When RbGdTe2 (R-3m, rhombohedral) is calculated with r²SCAN, the conduction-band effective mass is 0.49 m_e.
When Rb2PdF3I (Amm2, orthorhombic) is calculated with PBEsol, the conduction-band effective mass is 0.98 m_e.
When RbCrSe2 (R-3m, rhombohedral) is calculated with OFR2, the conduction-band effective mass is 0.41 m_e.
When 4H-silicon carbide is calculated with HSE06, the conduction-band effective mass is 0.34 m_e. Experimentally, it has an electron mass of 0.36 m_e (4H, 300 K).
We ran LDA on HgCd4Te5 (Cm, monoclinic) (on the lattice of HgZn4Te5) and found that its conduction-band effective mass is 0.06 m_e.
When YGe3O6H3 (R3m) is calculated with r²SCAN, the conduction-band effective mass is 0.85 m_e.
When Zn4SSe3 (Amm2, orthorhombic) (-1.5% uniaxial strain along [010]) is calculated with AM05, the conduction-band effective mass is 0.12 m_e.
When Pb5S2Se2Te (C2/m) is calculated with BLYP (remark: doubtful), the conduction-band effective mass is 0.14 m_e.
We ran r²SCAN on KGaGeO4 (I-4, tetragonal) (-3% uniaxial strain along [110]) and found that its conduction-band effective mass is 0.52 m_e.
When triclinic rubrene (C42H28) (P-1) is calculated with r²SCAN+rVV10 (remark: doubtful), the conduction-band effective mass is 4.73 m_e.
When orpiment (As2S3) (P21/c) is calculated with rev-vdW-DF2, the conduction-band effective mass is 0.89 m_e.
We ran PBEsol on BeCu2GeS4 (Aem2, orthorhombic) and found that its conduction-band effective mass is 0.27 m_e.
When Cu3BrI2 (Imm2, orthorhombic) is calculated with r²SCAN, the conduction-band effective mass is 0.19 m_e.
We ran PBEsol on MgCdH4F8 (F222) and found that its conduction-band effective mass is 0.55 m_e.
When Rb2PbSe2 (Ibam) (on the lattice of Rb2PbTe2) is calculated with r²SCAN, the conduction-band effective mass is 1.26 m_e.
When ScBiO3 (C2/m, monoclinic) is calculated with PBEsol, the conduction-band effective mass is 0.80 m_e.
When C3H5N3O8 (Cmc2_1, orthorhombic) (at 8 GPa) is calculated with LDA (remark: doubtful), the conduction-band effective mass is 6.46 m_e.
We ran PBEsol on InAl2As3 (Imm2, orthorhombic) (-1% uniaxial strain along [001]) and found that its conduction-band effective mass is 0.07 m_e.
When BaPbSc4O8 (F-43m, cubic) is calculated with OFR2, the conduction-band effective mass is 1.01 m_e.
When Cs2TlPO4 (Imm2, orthorhombic) is calculated with r²SCAN (remark: doubtful), the conduction-band effective mass is 0.91 m_e.
We ran TASK on SnGeSi6 (I-4) (+1.2% biaxial strain in the (100) plane) and found that its conduction-band effective mass is 0.27 m_e.
We ran r²SCAN on CsKSF6 (P312, trigonal) (remark: doubtful) and found that its conduction-band effective mass is 2.41 m_e.
When C8H26Al2N4 (P-1, triclinic) is calculated with rVV10 (remark: doubtful: the cell isn't fully relaxed), the conduction-band effective mass is 1.15 m_e.
We ran PBEsol on ScSiGeTaO8 (I-4m2, tetragonal) (+2.4% biaxial strain in the (001) plane, other dimensions held) (remark: doubtful) and found that its conduction-band effective mass is 2.07 m_e.
When MgBeZn3Se5 (Imm2) is calculated with TASK, the conduction-band effective mass is 0.21 m_e.
We ran HSE06 on BaHfSn2O6 (P4mm, tetragonal) and found that its conduction-band effective mass is 0.53 m_e.
When Na2TlNbO4 (I-42m, tetragonal) (-1% biaxial strain in the (110) plane) is calculated with mTASK, the conduction-band effective mass is 0.77 m_e.
We ran LDA on YIn3AlN5 (Imm2, orthorhombic) and found that its conduction-band effective mass is 0.10 m_e.
When Ga2SeTe2 (Imm2, orthorhombic) (+0.75% uniaxial strain along [100]) is calculated with PBEsol (remark: doubtful), the conduction-band effective mass is 0.27 m_e.
We ran HSE06 on BaSnF6 (Fm-3m) (+0.8% biaxial strain in the (111) plane) and found that its conduction-band effective mass is 0.68 m_e.
We ran PBEsol on CsAgPtF6 (P312, trigonal) and found that its conduction-band effective mass is 3.21 m_e.
We ran PBEsol on Cu2GaAlO4 (P-3m1, trigonal) and found that its conduction-band effective mass is 0.54 m_e.